DFT results

## CHCHCHCHC(ads) on HfSi(210) (Si-term., b < c < a)
rev-vdW-DF2 results
net Bader charge on the adsorbate: -2.64 e
work function change on adsorption (one adsorbate per 1.07 nm²): -0.18 eV
highest harmonic wavenumber of the adsorbate: 3060 cm-1

## CH₂CH adsorbed on the Si/Ti-terminated Ti₅Si₃(0001) surface
rev-vdW-DF2 results
remark: the program warned about an electronic state; some starts fell apart, so it may be short-lived
net Bader charge on the adsorbate: -1.32 e
work function change on adsorption (one adsorbate per 1.44 nm²): -0.27 eV
highest harmonic wavenumber of the adsorbate: 2961 cm-1

## SiH₃Cl* on Co/Si-terminated CoSi(100) with 1.9 EtCp/nm², surface cell area 1.56 nm²
rev-vdW-DF2 results
remark: it may split as it lands
net Bader charge on the adsorbate: -0.27 e
work function change on adsorption: 0.14 eV
highest harmonic wavenumber of the adsorbate: 2133 cm-1

## H(ads) on Rh(211) precovered with acac (C5H7O2) at 1.7 ligands/nm², 1.78 nm² cell, acac: acetylacetonate
rev-vdW-DF2 results
net Bader charge on the adsorbate: -0.18 e
work function change on adsorption: 0.03 eV
highest harmonic wavenumber of the adsorbate: 1303 cm-1

## bare m-HfO₂(1̄11) with adsorbed NbCl₅, coverage 0.76 × 10¹⁴ cm⁻², molecular state
r²SCAN+rVV10 results
remark: at best metastable, as a reacted form is lower in r2SCAN+rVV10
net Bader charge on the adsorbate: -0.31 e
vacuum level shift on adsorption: 0.66 eV

## Si₂H₆ on Si-terminated NiSi₂(111) with 15.6 preadsorbed Si atoms per nm², surface cell area 1.15 nm²
rev-vdW-DF2 results
net Bader charge on the adsorbate: -0.05 e
work function change on adsorption: -0.08 eV
highest harmonic wavenumber of the adsorbate: 2143 cm-1

## NH₂ on Mo(110) with 3.6 preadsorbed PF₃ per nm², surface cell area 1.12 nm²
rev-vdW-DF2 results
net Bader charge on the adsorbate: -0.45 e
work function change on adsorption: -0.02 eV
highest harmonic wavenumber of the adsorbate: 3406 cm-1

## H₂O* on hfac-precovered Ir(211) (1.6 hfac/nm²), 1.82 nm² cell, hfac: hexafluoroacetylacetonate
rev-vdW-DF2 results
net Bader charge on the adsorbate: 0.14 e
work function change on adsorption: -0.03 eV
highest harmonic wavenumber of the adsorbate: 3472 cm-1

## atomic Cl adsorbed on Ru/Si-terminated CsCl-type RuSi(110) precovered with 6.2 P per nm², surface cell area 0.97 nm²
rev-vdW-DF2 results
remark: the surface itself rearranges
net Bader charge on the adsorbate: -0.71 e
work function change on adsorption: 0.17 eV
highest harmonic wavenumber of the adsorbate: 292 cm-1

## CHCHNCH adsorbate on NiAl(100), Al-terminated
rev-vdW-DF2 results
net Bader charge on the adsorbate: -3.01 e
work function change on adsorption (one adsorbate per 1.0 nm²): -0.44 eV
highest harmonic wavenumber of the adsorbate: 2988 cm-1

## adsorbed CHCC on IrAl(110) (mixed Al/Ir termination, Al precoverage 15.6 nm⁻²), surface cell area 1.02 nm²
rev-vdW-DF2 results
remark: the surface itself rearranges
net Bader charge on the adsorbate: -2.30 e
work function change on adsorption: -0.16 eV
highest harmonic wavenumber of the adsorbate: 3108 cm-1

## Hf(CH3O)(MeCp)(CH3) adsorbed on Hf/N-terminated HfN(100)
rev-vdW-DF2 results
net Bader charge on the adsorbate: -0.38 e
work function change on adsorption (one adsorbate per 1.54 nm²): -0.16 eV
highest harmonic wavenumber of the adsorbate: 3137 cm-1

## NH₂ on 1 ML H-capped Ge(110) (one H atop each top Ge), coverage 0.74 × 10¹⁴ cm⁻², molecular state
r²SCAN+rVV10 results
remark: at best metastable, as a reacted form is lower in r2SCAN+rVV10; a bond of the surface opens
net Bader charge on the adsorbate: -0.50 e
vacuum level shift on adsorption: -0.04 eV
magnitude of the adsorbate's Hirshfeld spin moment: 0.02 μB

## AlH(acac) adsorbed on Al/Cu-terminated θ-CuAl2(101), acac: acetylacetonate
rev-vdW-DF2 results
net Bader charge on the adsorbate: -1.01 e
work function change on adsorption (one adsorbate per 1.41 nm²): -0.34 eV
highest harmonic wavenumber of the adsorbate: 3064 cm-1

## SiH2I2 adsorbed on Ni/Si-terminated NiSi(111) precovered with 8.6 CO per nm², 1.16 nm² cell
rev-vdW-DF2 results
remark: the surface itself rearranges; it may split as it lands
net Bader charge on the adsorbate: 0.08 e
work function change on adsorption: -0.32 eV
highest harmonic wavenumber of the adsorbate: 2202 cm-1

## bare m-ZrO₂(1̄11) with adsorbed GaCl₃, coverage 0.75 × 10¹⁴ cm⁻², molecular state
r²SCAN+rVV10 results
net Bader charge on the adsorbate: -0.12 e
vacuum level shift on adsorption: 0.64 eV

## SiMe3(NMe2) adsorbed on AlN(0001), with OH on three in four of the top Al atoms and H2O on the rest, coverage 1.00 per nm², intact
r²SCAN+rVV10 results
remark: the slab has an unscreened polarization field; the surface is metastable, as it has a lower form
net Bader charge on the adsorbate: 0.03 e
vacuum level shift on adsorption: -0.33 eV

## H₂ adsorbed on Ru(101̄5) precovered with 2.4 Me-amd per nm², 1.69 nm² cell, Me-amd: N,N'-dimethylacetamidinate
rev-vdW-DF2 results
remark: an adsorbed state may be short-lived; it may split as it lands
net Bader charge on the adsorbate: -0.10 e
work function change on adsorption: -0.02 eV
highest harmonic wavenumber of the adsorbate: 1991 cm-1

## SiH3N(CH3)2 adsorbed on Si-terminated IrSi(011) (axes b < a < c) precovered with 7.6 Si per nm², 1.57 nm² cell
rev-vdW-DF2 results
net Bader charge on the adsorbate: -0.03 e
work function change on adsorption: -0.87 eV
highest harmonic wavenumber of the adsorbate: 3019 cm-1

## H* on Si-terminated PtSi(011), axes b < a < c, pre-covered by 2.5 H*/nm², surface cell area 1.58 nm²
rev-vdW-DF2 results
net Bader charge on the adsorbate: -0.61 e
work function change on adsorption: -0.01 eV
highest harmonic wavenumber of the adsorbate: 2087 cm-1

## SiCl₄ adsorbate on a tetragonal WSi₂(112) slab with Si termination and a pre-existing O adlayer of 2.4 atoms nm⁻², surface cell area 1.24 nm²
rev-vdW-DF2 results
remark: the layer rearranges into a lower form than its reference
net Bader charge on the adsorbate: -0.02 e
work function change on adsorption: -0.11 eV
highest harmonic wavenumber of the adsorbate: 593 cm-1

## adsorbed Si₂H₆ on Si-terminated Mo₃Si(110) carrying 17.0 pre-adsorbed O per nm², surface cell area 1.35 nm²
rev-vdW-DF2 results
remark: the surface itself rearranges; the layer rearranges into a lower form than its reference; it may split as it lands; the layer has a lower arrangement that the search missed; the search may have missed a lower arrangement of the layer; may include a further rebuilding of the surface
net Bader charge on the adsorbate: 0.10 e
work function change on adsorption: -1.05 eV
highest harmonic wavenumber of the adsorbate: 2225 cm-1

## Si3H8 adsorbed on Si-terminated CoSi2(111) precovered with 9.0 Cl per nm², 1.12 nm² cell
rev-vdW-DF2 results
remark: the surface itself rearranges; may include a further rebuilding of the surface
net Bader charge on the adsorbate: 0.02 e
work function change on adsorption: 0.02 eV
highest harmonic wavenumber of the adsorbate: 2164 cm-1

## CHCHCHC adsorbed on Al/Ru-terminated RuAl(110)
rev-vdW-DF2 results
net Bader charge on the adsorbate: -1.30 e
work function change on adsorption (one adsorbate per 1.01 nm²): -0.33 eV
highest harmonic wavenumber of the adsorbate: 3048 cm-1